Relaxed structures from a DFT study of InAlP2 (P-4m2) with S on 1.56% of the P sites (3.4×10²⁰ cm⁻³); ordered alloy, periodic array of neutral dopants, at the undoped r2SCAN lattice

They can include metastable forms, forms that only their symmetry keeps from distorting, and reference structures, such as a clean host or a free molecule. Many lattices were held, and may come from another functional.

A doped cell (32 Al, 32 In, 63 P and 1 S atoms), relaxed in r2SCAN on the undoped crystal's lattice:
128
Lattice="16.0655 0 0 0 16.0655 0 8.0328 8.0328 11.3876" pbc="T T T"
In 4.034 4.024 0.005
In 8.033 4.017 0.003
In 12.031 4.024 0.005
In 8.033 8.033 0.001
In 8.033 12.049 0.001
In 4.034 16.058 0.005
In 8.033 16.065 0.003
In 12.031 16.058 0.005
P 4.002 2.008 1.55
P 12.063 2.008 1.55
P 8.033 2.008 1.556
S 16.066 2.008 1.571
P 4.019 6.028 1.555
P 8.033 6.025 1.554
P 12.046 6.028 1.555
P 16.066 6.02 1.568
P 4.018 10.041 1.555
P 8.033 10.041 1.554
P 12.048 10.041 1.555
P 16.066 10.041 1.558
P 4.019 14.054 1.555
P 8.033 14.057 1.554
P 12.046 14.054 1.555
P 16.066 14.062 1.568
Al 2.019 6.028 2.85
Al 6.029 6.026 2.849
Al 10.037 6.026 2.849
Al 14.047 6.028 2.85
Al 2.012 10.041 2.846
Al 6.026 10.041 2.847
Al 10.039 10.041 2.847
Al 14.054 10.041 2.846
Al 2.019 14.054 2.85
Al 6.029 14.056 2.849
Al 10.037 14.056 2.849
Al 14.047 14.054 2.85
Al 2.037 18.074 2.881
Al 6.022 18.074 2.852
Al 10.044 18.074 2.852
Al 14.029 18.074 2.881
P 6.023 4.016 4.138
P 10.043 4.016 4.138
P 14.069 4.015 4.136
P 18.062 4.015 4.136
P 6.025 8.033 4.14
P 10.04 8.033 4.14
P 14.058 8.033 4.14
P 18.073 8.033 4.14
P 6.025 12.049 4.14
P 10.04 12.049 4.14
P 14.058 12.049 4.14
P 18.073 12.049 4.14
P 6.023 16.066 4.138
P 10.043 16.066 4.138
P 14.069 16.067 4.136
P 18.062 16.067 4.136
In 8.033 4.015 5.693
In 4.018 8.032 5.691
In 8.033 8.03 5.69
In 12.047 8.032 5.691
In 16.066 8.033 5.694
In 16.066 12.049 5.694
In 4.018 12.05 5.691
In 8.033 12.052 5.69
In 12.047 12.05 5.691
In 4.019 16.07 5.692
In 8.033 16.067 5.693
In 12.047 16.07 5.692
In 16.066 16.065 5.709
In 4.019 20.078 5.692
In 12.047 20.078 5.692
In 16.066 20.082 5.709
P 8.033 6.025 7.249
P 12.05 6.024 7.246
P 20.081 6.024 7.246
P 8.033 10.041 7.245
P 12.052 10.041 7.245
P 16.066 10.041 7.247
P 20.079 10.041 7.245
P 8.033 14.056 7.249
P 12.05 14.058 7.246
P 20.081 14.058 7.246
P 8.033 18.074 7.248
P 12.05 18.074 7.248
P 20.081 18.074 7.248
P 16.066 6.028 7.25
P 16.066 14.054 7.25
P 16.066 18.074 7.254
Al 6.023 10.041 8.526
Al 10.042 10.041 8.526
Al 14.058 10.041 8.54
Al 18.073 10.041 8.54
Al 6.024 14.063 8.537
Al 10.041 14.063 8.537
Al 14.057 14.06 8.543
Al 18.074 14.06 8.543
Al 6.025 18.074 8.54
Al 10.04 18.074 8.54
Al 14.055 18.074 8.545
Al 18.076 18.074 8.545
Al 6.024 22.084 8.537
Al 10.041 22.084 8.537
Al 14.057 22.088 8.543
Al 18.074 22.088 8.543
P 10.062 8.041 9.831
P 14.061 8.033 9.831
P 18.07 8.033 9.831
P 22.069 8.041 9.831
P 10.062 12.041 9.831
P 14.061 12.049 9.831
P 18.07 12.049 9.831
P 22.069 12.041 9.831
P 10.042 16.065 9.835
P 14.058 16.066 9.834
P 18.073 16.066 9.834
P 22.089 16.065 9.835
P 10.042 20.083 9.835
P 14.058 20.082 9.834
P 18.073 20.082 9.834
P 22.089 20.083 9.835
In 8.033 12.145 11.315
In 8.033 24.002 11.315
In 8.033 16.07 11.384
In 12.052 16.07 11.386
In 20.079 16.07 11.386
In 8.033 20.078 11.384
In 12.052 20.077 11.386
In 20.079 20.077 11.386
